Calculations on the reaction [CHO2]* + Hf(NMe2)4 → NMe2* + [CHO2]Hf(NMe2)3* (Hf(NMe2)4 = tetrakis(dimethylamido)hafnium) at a full inhibitor layer of HCOOH (bound by HCOOH → CHO2* + ½ H2; 7.4 per nm²), less one molecule per cell, on clean tungsten (110) surface (supercell area of 1.48 nm²) with rev-vdW-DF2//r2SCAN+rVV10 (remark: not checked against measurements; an unconfirmed saddle) yield a transition-state energy relative to the separated reactants of 1.31 eV and a transition-state energy relative to the adsorbed state of 2.05 eV.